bare Cu(100), ordered monolayer of the thiol C2H6S (R-SH → RS* + ½ H2, R = ethyl) by r2SCAN+rVV10 on rev-vdW-DF2 geometries (remark: not checked against measurements; without the metal adatoms that real thiolates bind; a small difference, which magnifies errors) → ΔE per added molecule (3.94 → 4.51 molecules/nm², ΔE < 0 favorable) -1.3 eV, ΔE per added molecule (4.51 → 5.26 molecules/nm², ΔE < 0 favorable) -1.9 eV